Calculated properties

## 29Nb2O5–55.1TiO2–15.9La2O3 glass (mol%)
r2SCAN results
remark: a learned potential made the glass
ε(0): 25.015

## Si0.63Al0.37O1.105N0.473 glass
r2SCAN results
remark: a learned potential made the glass
ε(0): 6.707